rev-vdW-DF2 gives CHC(CH)N adsorbed on Co/Si-terminated CoSi2(110) a nearest surface Si distance from adsorbate C of 1.87 Å, a nearest surface Co distance from adsorbate C of 2.03 Å, a nearest surface Si distance from adsorbate N of 1.83 Å, a d(C–H) in the adsorbate of 1.10 Å, a d_C–C of the adsorbed species of 1.49 Å and a d(C–N) in the adsorbate of 1.33 Å.